DFT results

According to PBEsol on HSE06 geometries, the Sb_{Sn}-Zn_{Sn} complex in tetragonal rutile tin dioxide (charge 0, spin 1/2, about Cs symmetry, nucleus: Sb with 6 O at 1.94 to 2.03 Å, part of the defect, 4.99 Å from the atom with the most spin) (remark: the isotropic part lacks core polarization; in a test radical the isotropic part was over 25% off the all-electron value) has a ¹²¹Sb Fermi contact hyperfine constant of -5.05 MHz and an anisotropic HFCC A_dip(¹²¹Sb) (with A∥ = A_iso + 2A_dip) of 0.14 MHz.